First-principles data

PBE0-D3(BJ)/SMD//B3LYP-D4 predicts that the aqueous cleavage of the Ge-O bond of GeF3-OGe(OH)3 (a cluster model of GeO2) by HF (3 further explicit waters, etchant at 1 mol/L, associative path) (remark: this method missed its lab check; the change with temperature is unreliable) has a log10 of the pseudo-first-order Eyring rate constant per bond in s⁻¹ at 80 °C and 1 mol/L etchant of 9.0.

ωB97M-V//r2SCAN+rVV10 gives the reaction O-H* + Ru(acac)2(CO)2 → O-Ru(acac)(CO)2* + Hacac (Ru(acac)2(CO)2 = bis(acetylacetonato)dicarbonylruthenium) at a full inhibitor layer of bis(dimethylamino)dimethylsilane (bound by SiMe2(NMe2)2 + H* → SiC4H12N* + C2H7N; 0.7 per nm²) on methyl-terminated amorphous SiO2 with residual OH (2.8 Si-CH3 and 1.4 OH per nm²), a model of SiOCH (1.45 nm² supercell) (remark: not checked against measurements; one patch of a glass that a learned potential made; the slab may have a lower form) a final-state energy with products adsorbed, relative to reactants at infinite separation of 0.17 eV and a reaction energy from the separated reactants to the separated products of 1.54 eV.

transition-state theory on HSE06-D3(BJ)//r2SCAN+rVV10 with a ωB97M-V cluster correction predicts that the reaction GeCl2(g) + H* → GeHCl2* (insertion in a surface bond) at a surface Ge atom next to Si on 2×1-reconstructed silicon (001) surface passivated with hydrogen (2.36 nm² supercell) (remark: not checked against measurements) has a base-10 log of the elementary-step rate constant, in s⁻¹, from the adsorbed initial state at 800 °C of 6.2 and a base-10 log of the elementary-step rate constant, in s⁻¹, from the adsorbed initial state at 1000 °C of 7.2.

r2SCAN + a Boltzmann size-effect model gives C54-TiSi2 ((100)-oriented top face, current direction [011], single-crystalline, specularity p = 0, setting with a < b < c) (remark: not checked against measurements; its bulk resistivity comes from a calculation that missed its lab check) a film resistivity ρ at t = 5 nm, T = 295 K of 25.4 μΩ·cm, a film resistivity ρ at t = 10 nm, T = 295 K of 18.5 μΩ·cm and a film resistivity ρ at t = 20 nm, T = 295 K of 14.8 μΩ·cm.

LAK on r2SCAN geometries gives an O vacancy holding one H (charge 0; as H on metal; the missing O was bonded to 3 In and 1 Ga; nearest metals In at 2.0 Å, Ga at 2.1 Å, In at 2.2 Å, In at 2.3 Å and Zn at 3.2 Å) in amorphous In-Ga-Zn oxide (In:Ga:Zn = 3:1:2) (remark: not checked against measurements; a learned potential made the glass; it may ionize in a larger cell; this form is never the stable one in HSE06) a standard deviation of the full EPR spectrum due to In, Ga and H hyperfine splittings of 314.7 mT, a residual In, Ga and H hyperfine-induced ESR width without the dominant nucleus (SD of the full spectrum about its centre) of 207.8 mT and a spin participation ratio (as a fraction of a cell of about 170 atoms) of 0.055.

r2SCAN ΔSCF on r2SCAN+rVV10 geometries predicts that an N atom (bonded to 2 C, and to Hf of the surface) of intact adsorbed pyridine on bare monoclinic HfO2(-111) (coverage 0.76 per nm²) (remark: not checked against measurements) has a core-level N 1s binding-energy shift (relative to N bonded to 2 C in gaseous pyridine) of 0.72 eV, an initial-state part of the N 1s shift (relative to N bonded to 2 C in gaseous pyridine) of 2.17 eV and a final-state (screening) part of the N 1s shift (relative to N bonded to 2 C in gaseous pyridine) of -1.45 eV.

scalar-relativistic MP2 gives an isolated pair of neutral Nb and Sb atoms (lowest electronic state found, relative to the separate atoms) (remark: not checked against measurements; less sure, as one determinant describes the pair poorly) a pair interaction energy at an interatomic distance of 1.4 Å of 49.12 eV.

r2SCAN+rVV10 predicts that the reaction Zr* + 4 F* + HCOOH(g) → Zr vacancy + ZrF3(HCOO)(g) + HF(g) at a top Zr atom (originally bonded to already come out onto the surface, 6.4 Å from its site, and has 6 F) on fluorinated monoclinic ZrO2(-111), with 18.0 F per nm² (in a rebuilt form of the surface, 1.33 nm² cell) (remark: this method missed its lab check on which materials etch; the surface has many rebuilt forms, and lower ones may exist; the surface is metastable, as it has a lower form) has an overall reaction energy per atom removed of 2.74 eV.